DFT results

| formula | theory | remark | energy relative to the Pca21 structure [meV/atom] |
|---|---|---|---|
| anatase HfO2 | DFT-LDA | doubtful: it includes the strain energy of another functional's geometry | 51.81 |